Computed values

When MgHgS₂ (No. 12) is calculated with SG4, the me* is 0.42 mₑ. We ran r²SCAN on NaCuS (No. 187) and found that its me* is 0.15 mₑ. We ran LDA on Rb2CaMgBi2 (P-4m2) and found that its me* is 0.09 mₑ. We ran r2SCAN+rVV10 on Y₂Se₃ (No. 11) (remark: doubtful) and found that its me* is 0.53 mₑ.